Compound  System  Theory  Remark  C 1s core-level shift with respect to C bound to 4 H atoms in gaseous CH4 [eV]
α-cristobalite SiO2(101) with 4.9 single silanols per nm²  C atom (in C6H18N3V; bonded to 3 H and N; one of 6 alike) of the adsorbed product of the step O-H* + V(NMe2)4 → O-V(NMe2)3* + HNMe2, coverage 0.61 per nm²  PBEsol ΔSCF on r²SCAN+rVV10 geometries  not checked against measurements; the product may have lower forms  0.06